{"compound": "CdHg5Se2Te4", "space_group": "Cm", "system": "V_Se^0 defect (next to 4 Hg), pure-element reservoirs, 36-atom supercell", "method": "rev-vdW-DF2", "remark": "doubtful: it includes the strain energy of another functional's geometry", "formation energy [eV]": 0.74}
{"compound": "Al7P3As4", "space_group": "R3m", "system": "neutral Al vacancy (site 1 of 7), 56-atom cell, from the pure elements", "method": "HSE06 hybrid DFT", "remark": "doubtful: it includes the strain energy of another functional's geometry", "formation energy [eV]": 4.83}
{"compound": "Cu3Pd3Sn2", "space_group": "Pmm2", "system": "Pd_Cu^0 defect (site 1 of 2), pure-element reservoirs, 32-atom supercell", "method": "PET-MAD-S 1.6 (machine-learned potential)", "formation energy [eV]": -0.68}
{"compound": "As2CaCu6", "space_group": "P4/mmm", "system": "As_Cu^0 defect (12-fold site), pure-element reservoirs, 36-atom supercell", "method": "r2SCAN meta-GGA", "formation energy [eV]": -0.30}
{"compound": "AgGaSe3Zn", "space_group": "Cm", "system": "Ga_Ag^0 defect, pure-element reservoirs, 36-atom supercell", "method": "r2SCAN meta-GGA", "formation energy [eV]": 0.93}
{"compound": "aluminum orthoniobate", "space_group": "C2/c", "system": "H_i^0 defect, pure-element reservoirs, 24-atom supercell", "method": "r2SCAN meta-GGA", "formation energy [eV]": 0.96}
{"compound": "MgHfFe4", "space_group": "F-43m", "system": "neutral Hf vacancy, 24-atom cell, from the pure elements", "method": "TM", "remark": "doubtful: it includes the strain energy of another functional's geometry", "formation energy [eV]": 4.68}
{"compound": "ordered Hg0.5Zn0.5S0.5Se0.5", "space_group": "Pm", "system": "Se_S^0 defect (next to 1 Hg and 3 Zn), pure-element reservoirs, 32-atom supercell", "method": "HSE06 hybrid DFT", "formation energy [eV]": 0.00}
{"compound": "CaInZn", "space_group": "Pnma", "system": "V_In^0 defect, pure-element reservoirs, 24-atom supercell", "method": "MACE-MPA-0 (machine-learned potential)", "formation energy [eV]": 1.45}
{"compound": "Ag3Au4Bi", "space_group": "Pmma", "system": "Au_Ag^0 defect (site 1 of 3), pure-element reservoirs, 32-atom supercell", "method": "MACE-MPA-0 (machine-learned potential)", "formation energy [eV]": 0.06}
{"compound": "Cu3GaHf2", "space_group": "Fmmm", "system": "Hf_Cu^0 defect (site 2 of 2), pure-element reservoirs, 36-atom supercell", "method": "DFT (PBEsol)", "formation energy [eV]": 0.55}
{"compound": "MgZrPd", "space_group": "P31m", "system": "neutral Mg vacancy, 27-atom cell, from the pure elements", "method": "PET-OMAD-S (machine-learned potential)", "formation energy [eV]": 0.25}
{"compound": "Mn2SbTi", "space_group": "Fm-3m", "system": "V_Mn^0 defect, pure-element reservoirs, 32-atom supercell", "method": "BEEF-vdW", "remark": "doubtful: it includes the strain energy of another functional's geometry", "formation energy [eV]": -0.04}
{"compound": "GeSiSrZn2", "space_group": "I4mm", "system": "V_Si^0 defect, pure-element reservoirs, 25-atom supercell", "method": "optB88-vdW", "remark": "doubtful: it includes the strain energy of another functional's geometry", "formation energy [eV]": 0.81}
{"compound": "In2Sr2Zn", "space_group": "C2/m", "system": "V_Sr^0 defect (8-fold site), pure-element reservoirs, 30-atom supercell", "method": "r²SCAN+SOC", "remark": "doubtful: it includes the strain energy of another functional's geometry", "formation energy [eV]": 2.31}
{"compound": "ordered Hf0.75Ti0.25Bi", "space_group": "Pmmn", "system": "Bi_Ti^0 defect, pure-element reservoirs, 32-atom supercell", "method": "MACE-MPA-0 (machine-learned potential)", "remark": "doubtful: it includes the strain energy of another functional's geometry", "formation energy [eV]": 1.43}